Computed values

| crystal | space group | method | shear modulus [GPa] | Young's modulus [GPa] |
|---|---|---|---|---|
| GdRuSn | P-62m | r2SCAN meta-GGA | 28 | 76 |